First-principles data

## cubic Nb(111) on top of trigonal Pr2O2Se(0001)
r2SCAN+rVV10 with HSE06 band edges results
remark: this method failed a lab check: a barrier's change between two metals on one substrate; 4f levels left out
electron injection barrier: 0.807 eV
hole injection barrier: 2.20 eV

## cubic ZrBa6S8 [#225]
evGW0 from r2SCAN results
evGW0 direct band gap: 4.06 eV

## cubic CuAu3(100)/rhombohedral LaCuO2(01-12) junction
r2SCAN+rVV10 results
remark: this method failed a lab check: work of separation
interface separation energy: 1.35 J/m²

## P-6m2 WN(10-12) on Cmcm LaRh(010)
r2SCAN+rVV10 results
interface separation energy: 3.09 J/m²
smallest cross-interface atomic separation: 2.61 angstrom
contact potential difference Φ(film) − Φ(substrate): 1.52 eV

## hexagonal YGa2(0001)/hexagonal Ti5Si3(0001) junction
r2SCAN+rVV10 results
interface separation energy: 3.21 J/m²
smallest cross-interface atomic separation: 2.57 angstrom
contact potential difference Φ(film) − Φ(substrate): 1.14 eV

## cubic GaN(100)/cubic Bi12SiO20(100) heterojunction
r2SCAN+rVV10 with HSE06 band edges results
valence band offset of the film with respect to the substrate: 0.165 eV
conduction band offset of the film with respect to the substrate: -0.201 eV

## R-3m NaYS2(10-14) on F-43m GaAs(100)
r2SCAN+rVV10 results
interface separation energy: 0.814 J/m²
smallest cross-interface atomic separation: 2.49 angstrom
interface dipole: -1.31 eV

## P42/mnm MnF2(101) on I-42m Zr3GeO8(101), fit 2
r2SCAN+rVV10 results
interface separation energy: 1.48 J/m²
smallest cross-interface atomic separation: 1.98 angstrom
interface dipole: -0.273 eV

## P41212 SiO2(100) on Ibam Na3AgO2(112)
r2SCAN+rVV10 with HSE06 band edges results
valence band offset of the film with respect to the substrate: -4.17 eV
conduction band offset of the film with respect to the substrate: 1.09 eV

## Ba0.5Pb0.5HfO3/Ba0.5Pb0.5Hf0.5Ti0.5O3 heterojunction, coherently strained to (001)-oriented BiIn0.75Lu0.25O3
a dielectric-dependent hybrid + spin-orbit coupling results
remark: this method failed a lab check: barrier for electrons
conduction band offset of the second layer with respect to the first layer: -0.897 eV

## hexagonal MoSe2(0001)/orthorhombic SrCO3(100) junction, fit 2
r2SCAN+rVV10 results
interface separation energy: 0.292 J/m²
smallest cross-interface atomic separation: 2.91 angstrom
interface dipole: 0.0439 eV

## BN/CdPSe3 heterobilayer
r2SCAN+rVV10 with HSE06 band edges results
remark: this method failed a lab check: barrier for holes
valence band offset of the bottom layer with respect to the top layer: 0.498 eV